According to r2SCAN meta-GGA, an arsenic-on-gallium antisite complexed with gallium-site magnesium in ZB gallium(III) arsenide (charge state -1) has a Bader charge on a single As atom at 1.5 Å from the defect centre of -0.77 e, a Bader charge on a single As atom at 2.0 Å from the defect centre of 0.22 e, an average net Bader charge of 2 arsenic atoms at a distance of 3.2 Å from the defect centre of -0.58 e, an average net Bader charge of 2 arsenic atoms at a distance of 3.3 Å from the defect centre of -0.94 e, an average net Bader charge of 2 gallium atoms at a distance of 3.5 Å from the defect centre of 0.66 e and a partial charge q from Bader analysis of one As atom 4.4 Å away from the defect center, the lower in signed value of 2 types there of -0.93 e.

According to r2SCAN on r2SCAN+rVV10 geometries, an As atom (in AsH2; bonded to 2 H, and to 2 Al of the surface) of reacted AsH3 (split into AsH2 (on Al) and H (on N)) on bare AlN(10-10) (coverage 1.08 per nm²) (remark: other products may be lower) has a Bader charge on As in the ground state of -0.30 e, a Bader charge of As with the core hole (hole charge included) of -0.21 e and a Bader electrons gained by the adsorbate upon core-hole creation (overestimates the charge transfer) of 0.29.

At the r2SCAN meta-GGA level, indium-site tin complexed with a gallium-site vacancy in CuAu-I ordered InGaAs₂ in P4̄m2, no. 115 (alternating In and Ga (001) planes (real alloy largely random), charge state -2) shows a Bader charge on a single As atom at 1.3 Å from the defect centre of -0.50 e, a Bader charge on a single As atom at 3.0 Å from the defect centre of -0.54 e, a Bader charge on a single As atom at 3.1 Å from the defect centre of -0.53 e, a Bader charge on a single As atom at 3.3 Å from the defect centre of -0.69 e, a Bader charge on a single As atom at 3.4 Å from the defect centre of -0.69 e and a Bader charge on a single In atom at 3.5 Å from the defect centre of 0.68 e.